DFT results

| formula | symmetry | method | remark | result |
|---|---|---|---|---|
| Fe3CoRh4 | Im-3m | DFT-r2SCAN | - | net moment 2.0 μB per atom |
| TiZn$_{4}$Mg$_{11}$S$_{16}$ | P1 | DFT-r2SCAN | the magnetic order is undecided | largest atomic moment 1.43 μB; magnetisation 0.03 T; lead of parallel spins over the best other order 0.0 meV per magnetic atom |
| Li$_{2}$KSbTe$_{4}$(213) surface | I$\bar{4}$2m | r2SCAN+rVV10 | may be polar | surface energy 0.4 J/m² |
| Ti$_{2}$ZrO$_{6}$ | Pnma | DFT-r2SCAN | - | volume 11 Å³ per atom |
| AlTa$_{3}$Si$_{5}$ | C2 | DFT-PBEsol | - | calculated band gap 0.0 eV |
| Sn$_{7}$HfMg$_{7}$GeF$_{48}$ | R3 | DFT-r2SCAN | - | volume 14 Å³ per atom |
| Mn$_{6}$Bi$_{4}$O$_{19}$ | I23 | SCAN | - | density 7.57 g/cm³; states at Fermi level 0.30 per eV per atom |
| HfK$_{2}$GeO$_{5}$ | Cmcm | DD-RSH-CAM with spin-orbit coupling | - | calculated excess of the least direct gap over the band gap by DD-RSH-CAM 0.11 eV |